DFT results

amorphous In-Ga-Zn oxide (In:Ga:Zn = 2:1:1), O atom (bonded to 3 In and 1 Zn; 3.23 Å from the defect) at an O vacancy holding one H (charge -1; as H on metal; the missing O was bonded to 1 In and 2 Ga; nearest metals Ga at 1.8 Å, In at 2.1 Å, Ga at 2.7 Å, In at 3.2 Å and Zn at 3.3 Å) | r2SCAN (remark: not checked against measurements; a learned potential made the glass; it may ionize in a larger cell; metals trap two of the electrons, and in HSE06 such forms are almost never as stable as charge +1; includes a lasting rearrangement of the glass; without the cell's charged background, about 0.2 eV higher per unit of positive charge; with the core hole its sign may differ) | O 1s BE shift (initial state only) vs. mean O BE of the defect-free film: 0.30 eV | defect-induced initial-state shift in the O 1s binding energy of the same atom: 0.15 eV
gas-phase reaction Ge(OMe)4 + HF → GeF(OMe)3 + MeOH | PBE0-D3(BJ) (remark: not checked against measurements; the barrier from the reactants' complex may be much higher) | one-step activation enthalpy at 298 K relative to the separated reactants: 18.7 kJ/mol | S(TS) − ΣS(separated reactants) at 298 K and 1 bar, one step: -153 J/(mol K)
clean (110) surface of tungsten, C atom (in C2H5; bonded to 2 H and C, and to 3 W of the surface) of reacted ZnEt2 (split into C2H5Zn (on W) and C2H5 (on W)), θ = 0.88 nm⁻² | RPBE ΔSCF on r2SCAN+rVV10 geometries (remark: its lab check passed, but had no case like this; other products may be lower) | BE(C 1s) relative to the Fermi edge with single-line experimental calibration: 284.86 eV
gas-phase reaction W(OEt)6 + H2O → W(OH)(OEt)5 + EtOH | PBE0-D3(BJ) (remark: not checked against measurements; the barrier from the reactants' complex may be much higher) | one-step activation enthalpy at 298 K relative to the separated reactants: 63.1 kJ/mol | S(TS) − ΣS(separated reactants) at 298 K and 1 bar, one step: -186 J/(mol K)
bare Cu(111), surface Cu atom (bonded to H and 9 Cu, and to Si of the adsorbate; 0.1 Å above the adsorbate-free surface's top heavy atom; one of 2 alike) beside intact adsorbed SiH4, coverage 1.14 per nm² | r2SCAN on r2SCAN+rVV10 geometries | ground-state QTAIM charge of Cu: -0.01 e | Bader charge on core-ionised Cu, counting the hole's positive charge: 0.50 e
an isolated pair of neutral O and K atoms, lowest electronic state found, relative to the separate atoms | scalar-relativistic CCSD(T) (remark: not checked against measurements) | interatomic potential energy U(r) at r = 0.35 Å: 998.5 eV | interatomic potential energy U(r) at r = 0.4 Å: 727.1 eV | interatomic potential energy U(r) at r = 0.45 Å: 547.9 eV | interatomic potential energy U(r) at r = 0.5 Å: 418.4 eV | interatomic potential energy U(r) at r = 0.6 Å: 237.9 eV | interatomic potential energy U(r) at r = 0.7 Å: 132.8 eV
gas-phase reaction MoEt4 → MoHEt3 + C2H4 | transition-state theory on ωB97M-V//PBE0-D3(BJ) (remark: not checked against measurements) | decadic logarithm of k∞ in s⁻¹ at a temperature of 200 °C: -3.5 | decadic logarithm of k∞ in s⁻¹ at a temperature of 300 °C: -0.8 | decadic logarithm of k∞ in s⁻¹ at a temperature of 400 °C: 1.2
rock-salt tantalum carbide, Cl at the C position | r2SCAN (remark: not checked against measurements) | relaxation volume: 12.1 Å^3 | dE_f/dε for biaxial strain in the (001) plane, tension positive: -416 meV/% | formation energy change per unit tensile strain under [100] uniaxial stress: -176 meV/%
Si2H6/Si(110):H, with each top-layer Si bonded to a single H, coverage 0.80 × 10¹⁴ cm⁻², molecular state | r2SCAN+rVV10 (remark: some Bader basins are ill defined) | q_ads (Bader, net): 0.00 e
m-Hf0.5Zr0.5O2 (-111) slab in vacuum (P21/c, 8 cation layers), clean slab, Hf planes alternating with Zr planes, in-plane lattice optimized, areas referred to the as-cut slab | r2SCAN+rVV10 (remark: not checked against measurements) | mean Bader charge of the cations in cation layer 7 from the higher-vacuum-level face: 2.67 e | mean Bader charge of the cations in cation layer 8 from the higher-vacuum-level face: 2.63 e
B-tantalum pentoxide, Pt at the Ta position | HSE06 (remark: spin-orbit coupling matters here, and is left out; less sure for a partly filled d or f shell; the host's gap is unsure) | transition level (2+/0) above E_v: 0.84 eV | transition level (2+/0) below E_c: 3.92 eV | acceptor ionization energy (0/−): 1.44 eV | acceptor level (0/−) below E_c: 3.32 eV
4H-SiC (P63mc), Rh on Si's site, on the hexagonal site of Si, net spin 2 μB at charge -1 and 3 μB at charge -2 | DD-r2SCAN (remark: such values missed their lab check) | vertical transition energy for radiative electron capture, initial charge state -1: 0.41 eV | Franck-Condon photoionization energy for electron release from charge -2: 1.04 eV | vertical emission energy for radiative capture of a hole by the defect in charge state -2: 2.46 eV | E_opt (vertical), hole photoionization to the valence band from charge -1: 3.09 eV
Ir (iridium) (Fm-3m), free-standing 0.77 nm thick (100) film, 4 ML, T = 300 K, I ∥ [011], atomic-sphere projection | r2SCAN | relative contribution of atomic layer 1 from the top to the ballistic conductance: 29.7 % | relative contribution of atomic layer 2 from the top to the ballistic conductance: 20.3 %
B-O bond-breaking step in wet etching of B2O3 (modeled by the B(OH)2-OB(OH)2 cluster) by liquid water, 3 additional explicit water molecules, pure water, associative mechanism | ωB97M-V/C-PCM//B3LYP-D4 (remark: this method missed its lab check) | Gibbs free energy of the reactant complex relative to the separated reactants at 25 °C: 5.4 kJ/mol | activation free energy from the separated reactants to the first transition state (B–O bond formation) at 25 °C: 40.1 kJ/mol | G_rel of the 1st intermediate (adduct, T = 25 °C, referenced to separated reactants): 40.2 kJ/mol | ΔG(separated reactants → adduct Int2) at 25 °C: 52.0 kJ/mol | relative Gibbs energy of intermediate 3 (adduct, 25 °C, separated reactants = 0): 53.1 kJ/mol | ΔG(isolated reactants → B–O cleavage TS4) at 25 °C: 54.2 kJ/mol
H2F3⁻ attack on a Si(OH)2F-OSiH3 cluster representing SiO2 with Si–O bond rupture in aqueous medium, associative attack at 1 molar etchant, with 3 more water molecules included explicitly | PBE0-D3(BJ)/SMD//B3LYP-D4 (remark: this method missed its lab check; the change with temperature is unreliable) | base-10 logarithm of the per-bond Eyring rate in s⁻¹ at 80 °C and an etchant concentration of 1 mol L⁻¹: 5.7
polar orthorhombic (Pca21) Hf0.5Zr0.5O2 with Mg on 3.12% of the cation sites and compensating vacancies on 1.56% of the O sites, (001) film at 0% biaxial strain, one quasi-random Zr16Hf15MgO63 cell, lowest unconstrained path found for polarization reversal in 32 formula units | LDA (remark: not checked against measurements; the path passes a structure below both polar states) | energy barrier to polarisation reversal, ΔE_b: 32.5 meV per formula unit
Rh (rhodium) (Fm-3m), Br interstitial, HBr and H2 partial pressures of 1 bar each, compound formation neglected | PBEsol on rescaled r2SCAN geometries (remark: not checked against measurements; the small cell strains the interstitial, raising its energy) | log₁₀ c_eq (dissolved Br atoms per host atom, T = 100 °C): -109.7 | log₁₀ c_eq (dissolved Br atoms per host atom, T = 400 °C): -63.4 | log₁₀ c_eq (dissolved Br atoms per host atom, T = 800 °C): -41.8
H at an O vacancy site in amorphous Ga Zn oxide with Ga and Zn in the atomic ratio 5:1, -1 charge state, H–Ga bond length 1.58 Å, shortest H···O distance 2.60 Å | r2SCAN (remark: a learned potential made the glass; this method's wavenumbers just missed their lab check) | highest H vibrational frequency in the harmonic approximation: 1882 1/cm | QTAIM charge of H: -0.44 e
gaseous RuCp⁻, anion of: (cyclopentadienyl)ruthenium | ωB97M-V//ωB97X-D3(BJ) (remark: a ground state's spin is unsure) | ground-state spin multiplicity (2S + 1): 5
Mg/V co-doped zinc-blende AlN (4.17% Mg and 2.08% V, as fractions of cation sites), σ = 0, single SQS configuration, Al45Mg2VN48 | r2SCAN+rVV10 | Q_Bader(Al), mean: 2.49 e | Q_Bader(V), mean: 2.00 e | Q_Bader(Mg), mean: 1.69 e | Q_Bader(N), mean: -2.45 e
thermal ALD of NiAl on Al/Ni-terminated NiAl(110) from Ni(EtCp)2, then Al(N(CH3)2)3, then H2, doses: 10 Pa for 2 s then 100 Pa for 10 s then 100 Pa for 10 s, with 5 s purges | a mean-field microkinetic model on rev-vdW-DF2 (worse than guessing on published processes) (remark: this model missed its lab check; growth from the precursor alone may be false; the model has no sink for the precursor's carbon, so any that stays limits growth; the cycles deposit an excess of the co-reactant's metal, with solid C favoured; the precursor alone deposits more if its residues can form a compound) | net Al atom uptake per ALD cycle at 400 °C: 150 atoms/nm² | net Ni atom uptake per ALD cycle at 400 °C: 0.019 atoms/nm²
β-Si3N4(0001) with 6.0 NH2 and 6.0 NH per nm², band of the skeletal bend at CH bonded to two C and Hf (the lower in wavenumber of 2 such; 2 modes per cell) at the reacting site after the step N-H* + HfCp(NMe2)3 → N-Hf(C5H5)(NMe2)2* + HNMe2, 1.5 nm² cell | PBEsol (remark: such values missed their lab check in r2SCAN+rVV10; the product may have lower forms) | intensity-weighted harmonic frequency ΣI_iω_i/ΣI_i: 614 1/cm
COS on the Ru(0001) surface covered by one monolayer of H occupying fcc threefold hollows, coverage 0.99 × 10¹⁴ cm⁻², molecular state | rev-vdW-DF2 (remark: not checked against measurements; partly dissociated, with a bond stretched by over 18%; at best metastable, as a reacted form is lower in r2SCAN+rVV10) | adsorption energy E_ads (negative = exothermic): -0.22 eV
the gas-phase dissociative electron attachment e⁻ + InMe2(NMe2) → InMe(NMe2)⁻ + CH3 | ωB97M-V//ωB97X-D3(BJ) (remark: not checked against measurements) | thermochemical onset at 0 K: 1.16 eV